crystal; space group; functional; volume per atom [Å3/atom]
SnSiO4; P-421m; PET-OMAD-S (machine-learned potential); 9.9
BiNiO6V; Cc; GGA-PBEsol; 13.7
Mo2SSe3; P3m1; PBE+D3(BJ); 19.1
CoNi3Si8; Cmmm; WC; 12.9